Calculated properties

SnGe [P-4m2], As substituting for Ge (next to 2 Ge and 2 Sn), 1 in 16 | DFT (r2SCAN) (remark: doubtful) | substitution energy E$_{sub}$: 0.11 eV
ZrCu$_9$In$_2$ [R$\bar{3}$m, No. 166], neutral In$_{\mathrm{Cu}}$ (site 3 of 3), pure-element reservoirs, 36-atom supercell | DFT (PBEsol) | ΔE$_f$: 0.50 eV
Sb2S3 [P-1], Pb substituting for Sb (site 3 of 4), 1 in 16 | HSE06+D3(BJ) (remark: doubtful: it includes the strain energy of another functional's geometry) | substitution energy E$_{sub}$: 0.94 eV
K$_2$CdGeSe$_4$, film, in (100) orientation,, around 8 Å in thickness, indices relative to the ordered structure's axes, outermost Se exchanged for S | DFT (LDA) | electron affinity: 4.17 eV
HfRh6Ge3P [P-6m2], Sn substituting for Ge, 1 in 9 | TM | density of states within about 0.4 eV of the Fermi energy: 0.469 states/eV per atom
HfSn$_2$Se$_6$ [P$\bar{3}$m1, No. 164] | r2SCAN+D3(BJ) | calculated largest eigenvalue gap in the neighborhood of the Fermi level: 0.777 eV | calculated HOMO-LUMO gap: 0.777 eV
IrGaGe2 [Cmcm], (110) surface, 10.7 Å film | DFT (r2SCAN) | calculated band-gap energy: 0.00 eV
HfZrCo$_2$Ni$_2$Zn$_2$ [P$\bar{4}$m2, No. 115] | DFT (LDA) | density of states within about 0.4 eV of the Fermi energy: 0.728 states/eV per atom
Rb$_2$MgClBr$_3$ [Immm, No. 71], (100) slab, film thickness 7.5 Å | DFT (r2SCAN) | surface energy σ: 0.22 J/m2
Cd4S3Se [C2/m], (010) surface, 9.6 Å film | DFT (r2SCAN) | WF: 5.04 eV
MoWCoNi$_4$Cu [I4mm, No. 107] | PET-OMat-S (machine-learned potential) | bulk modulus K: 220 GPa
GaN, film, in (110) orientation,, ~8 Å thick | DFT (PBEsol) | unit-cell edge length a: 2.986 Å | unit-cell parameter b: 4.223 Å | average nearest-neighbor distance: 2.034 Å | geometric thickness (center to center of the outermost atoms): 5.828 Å